Computed values

1. Ca2Mn12P7 (space group P-6): DFT-r2SCAN Fermi-level density of states 0.50 per eV per atom
2. Ba5Ga2Bi (space group I4/mcm): DFT-r2SCAN Fermi-level density of states 0.45 per eV per atom
3. SrPa2Cl11 (space group I4/mcm): r2SCAN+rVV10 Fermi-level density of states 0.80 per eV per atom
4. Sc3ZrRu4 (space group R-3m): DFT-r2SCAN Fermi-level density of states 0.59 per eV per atom